Computed values

calcium silver rhodium hydride (CaAgRhH₆) [F4̄3m], +0.75% strain applied along the [001] axis; DD-r2SCANH; computed band gap: 3.9 eV
ordered Mg₀.₅Zn₀.₅O [C2/c]; DD-RSH-CAM; computed band gap: 5.3 eV [observed: Mg0.5Zn0.5O (alloy): band gap 4.5 eV (film)]
Hf₂CuSn intermetallic [P4/mmm]; DFT-PBEsol; computed band gap: 0.0 eV
aluminum gallium niobium oxide (AlGaNb₂O₈) [Cm]; DFT-HSE06; computed band gap: 5.0 eV
zinc magnesium platinum antimonide (ZnMgPtSb) [F4̄3m], using the LiMgPtSb cell parameters; DFT-HSE06; computed band gap: 0.0 eV
hafnium arsenide (HfAs) [P4/nmm]; MS1; computed band gap: 0.0 eV
TiSi₅C₆ [P3m1]; DFT-PBEsol; computed band gap: 1.0 eV
ordered Sr₀.₅Ba₀.₅O₂ [C2/m]; PBEsol+D3(BJ); computed band gap: 2.3 eV